First-principles data

Rb$_{3}$KCa$_{2}$Pb$_{2}$ in Pm, no. 6, +0.5% isotropic strain within the (100) plane
functional: MS0
cell volume per atom: 53.5 Å³/atom